First-principles data

formula, symmetry, case, functional, result
Bi3Sr (100), "Pm-3m, #221", "outermost layer a half layer of Bi, subsurface SrBi", r2SCAN+rVV10, outer atoms move out from slab middle (Bi) -0.19 Å
BiCa4NTe (103), "Cmcm, #63", "outermost layer BiCa4NTe, subsurface BiCa4NTe", r2SCAN+rVV10, outer atoms move out from slab middle (Bi) -0.04 Å; outer atoms move out from slab middle (N) -0.16 Å; outer atoms move out from slab middle (Te) -0.17 Å